Simulation summary

triclinic Ba3Ga4O9 [#2] was studied in Boltzmann equation in r2SCAN, where its relative coherence contribution to the lattice thermal conductivity at 300 K (BTE, r2SCAN) equals 24.61 %, its anisotropy factor κ_lat(max)/κ_lat(min) at T = 300 K from the BTE with the r2SCAN meta-GGA equals 1.24, its minimum principal component of κ_ph(300 K) from the BTE at the r²SCAN level equals 1.39 W/mK, its mean fractional phonon linewidth at T = 300 K from r²SCAN Boltzmann transport calculations equals 3.24 % and its orientationally averaged κ_lat at 300 K from r2SCAN equals 1.51 W/mK. Within r2SCAN, Sr4Ir6O19 [I23] is found to have a D_calc of 7.53 g/cm³, a decomposition energy (negative if stable) of -16 meV atom⁻¹, an energy of cohesion of 5.14 eV/atom and a density of states at the Fermi level of 0.20 per eV per atom. the (112) tetragonal Ba4Bi2O surface [#107] was studied in r2SCAN+rVV10, where its surface energy σ equals 0.64 J m-2. In2GeTe [I-42d] (gap: HSE06, wavelength: 589, thickness: 500) was studied in an independent-particle absorption spectrum (r2SCAN, shifted to HSE06's gap), where its computed offset of the absorption edge above E_g equals 0.12 eV, its RI at 589 nm equals 4.28 and its birefringence Δn at 589 nm equals 0.112. Within r2SCAN+rVV10, the (021) surface of CaBi2 [Cmcm] is found to have a work function Φ of 4.19 eV. BaAg4Ge2 [R-3m] was studied in r2SCAN, where its E_f equals -0.17 eV/atom. Within r2SCAN, L10 FeNi [P4/mmm] is found to have a site magnetic moment (max.) of 2.95 Bohr magnetons, a saturation magnetization of 1.85 T, a magnitude of the spin polarization at the Fermi level of 55 % and an energy gain of the FM state over the most stable alternative spin configuration of 137 meV per magnetic atom. In experiments on Fe0.5Ni0.5 (alloy, Fm-3m), the ordered moment is 2.54 μB (single crystal, for Fe, 300 K, disordered, neutron scattering). In experiments on FeNi (fcc, Fm-3m), the saturation magnetisation is 1.6 T. Within r2SCAN, rhombohedral Sc8HfN6 [#148] is found to have a ρ(300 K) of 24.0 μΩ-cm. Hf2Ta2C3 [C2/m] was studied in r2SCAN, for the best-conducting or the mean polarisation (remark: above a zero of ε1 at 1.15 eV that is too damped to count), where its lowest plasmon excitation energy (polarization-averaged or polarized along the best-conducting direction) equals 21.83 eV. Within r2SCAN, orthorhombic Sc6MgRu5 [#71] is found to have a shear modulus of 51 GPa and a Young's modulus of elasticity of 134 GPa. monoclinic Sc2Ti2O7 [#12] was studied in r2SCAN, where its D_calc equals 3.44 g/cm³, its decomposition energy (negative if stable) equals 10 meV atom⁻¹ and its energy of cohesion equals 6.94 eV/atom. tetragonal Zn2GeS4 [#121] was studied in HSEsol, of the electrons alone, at long wavelengths, where its birefringence δ equals 0.033 and its index of refraction equals 2.299.